formula	system	functional	remark	infrared intensity (per cell, field normal to the surface) [km/mol]
hydroxylated α-cristobalite SiO2(101) (single silanols, 4.9 OH/nm²)	band of the umbrella of CH3 bonded to Si (3 modes per cell) at the reacting site before the step O-SiMe3* + WF6 → O-WF5* + SiMe3F (earlier: SiMe3(NMe2) binds at O-H and loses NMe2 as HNMe2), computational cell 1.6 nm² in area	DFT (PBEsol)	not checked against measurements	21